Computed values

## MnSb2O6 (C2/m), Sb-121 Mossbauer data
DFT (r2SCAN) results
average isomer shift relative to InSb: 6.55 mm/s

## MnSb2Te4 (C2/m), 121Sb Mössbauer spectrum
r2SCAN+rVV10 results
average isomer shift relative to InSb: -5.71 mm/s

## Ni6Ca3Sb5 (Pmmn), Sb-121 Mossbauer data
DFT (r2SCAN) results
average isomer shift relative to InSb: 1.56 mm/s

## RhCoSb2 (Pmma), Sb-121 Mossbauer data
DFT (r2SCAN) results
average isomer shift relative to InSb: 1.03 mm/s

## SrPt4Sb6 (C2/c), 121Sb Mössbauer spectrum
DFT (r2SCAN) results
average isomer shift relative to InSb: 0.22 mm/s

## NiBa3Sb2O9 (P63mc), Sb-121 Mossbauer data
DFT (r2SCAN) results
average isomer shift relative to InSb: 7.66 mm/s

## CuMn2Sb3 (P-4m2), Sb-121 Mossbauer data
DFT (r2SCAN) results
average isomer shift relative to InSb: -0.98 mm/s

## Pd2Ni2Zr2HfSb4 (Pm), Sb-121 Mossbauer data
DFT (r2SCAN) results
average isomer shift relative to InSb: 1.90 mm/s

## Sr11Sb10 (I4/mmm), Sb-121 Mossbauer data
r2SCAN+rVV10 results
average isomer shift relative to InSb: 0.35 mm/s

## CuTbSb2 (P4/nmm), Sb-121 Mossbauer data
DFT (r2SCAN) results
average isomer shift relative to InSb: 0.20 mm/s

## antimonselite (Sb2Se3), Sb-121 Mossbauer data
r2SCAN+rVV10 results
average isomer shift relative to InSb: -4.74 mm/s

## Ba12Sb5P2 (C2/m), Sb-121 Mossbauer data
r2SCAN+rVV10 results
average isomer shift relative to InSb: 1.03 mm/s

## sarabauite (CaSb10O10S6), Sb-121 Mossbauer data
DFT (r2SCAN) results
average isomer shift relative to InSb: -4.08 mm/s

## Sc5BiSb4 (Immm), 121Sb Mössbauer spectrum
r2SCAN+rVV10 results
average isomer shift relative to InSb: 1.32 mm/s

## HfZr3C2Sb2 (P3m1), 121Sb Mössbauer spectrum
DFT (r2SCAN) results
average isomer shift relative to InSb: 0.36 mm/s

## β-CsSb (P21/c), Sb-121 Mossbauer data
r2SCAN+rVV10 results
average isomer shift relative to InSb: -0.48 mm/s

## ScZrTi2Sb2 (I4mm), 121Sb Mössbauer spectrum
DFT (r2SCAN) results
average isomer shift relative to InSb: 2.31 mm/s

## La2Ca4Sb3O2 (I4/mmm), Sb-121 Mossbauer data
r2SCAN+rVV10 results
average isomer shift relative to InSb: 1.71 mm/s

## SrSbS2F (P-1), 121Sb Mössbauer spectrum
r2SCAN+rVV10 results
average isomer shift relative to InSb: -4.03 mm/s

## CdSb4Se7 (P-3m1), Sb-121 Mossbauer data
r2SCAN+rVV10 results
average isomer shift relative to InSb: -7.33 mm/s

## TiHf3C2Sb2 (P3m1), Sb-121 Mossbauer data
DFT (r2SCAN) results
average isomer shift relative to InSb: 0.38 mm/s

## Ti2Mn3Sb2 (R3m), 121Sb Mössbauer spectrum
DFT (r2SCAN) results
average isomer shift relative to InSb: 2.69 mm/s

## AuU2Sb4 (P-4m2), Sb-121 Mossbauer data
r2SCAN+rVV10 results
average isomer shift relative to InSb: -0.04 mm/s

## YLa2Sb3 (Immm), Sb-121 Mossbauer data
r2SCAN+rVV10 results
average isomer shift relative to InSb: 1.17 mm/s

## Bi3SbO7 (P-1), Sb-121 Mossbauer data
DFT (r2SCAN) results
average isomer shift relative to InSb: 8.00 mm/s

## Pd3ScBa2Sb4 (P-4m2), Sb-121 Mossbauer data
r2SCAN+rVV10 results
average isomer shift relative to InSb: 0.54 mm/s

## Sr2Rh3AgSb4 (P-4m2), 121Sb Mössbauer spectrum
DFT (r2SCAN) results
average isomer shift relative to InSb: 1.34 mm/s

## Cu4Sr2GeSb3 (P-4m2), Sb-121 Mossbauer data
DFT (r2SCAN) results
average isomer shift relative to InSb: 1.24 mm/s

## Pd3MgSr2Sb4 (P-4m2), Sb-121 Mossbauer data
DFT (r2SCAN) results
average isomer shift relative to InSb: 0.37 mm/s

## PdRhSrSb2 (P4/nmm), Sb-121 Mossbauer data
DFT (r2SCAN) results
average isomer shift relative to InSb: 1.27 mm/s

## Sr3Ni2Sb4 (C2/m), 121Sb Mössbauer spectrum
r2SCAN+rVV10 results
average isomer shift relative to InSb: 0.54 mm/s

## Sn3BaSb4 (Pnma), Sb-121 Mossbauer data
r2SCAN+rVV10 results
average isomer shift relative to InSb: -0.74 mm/s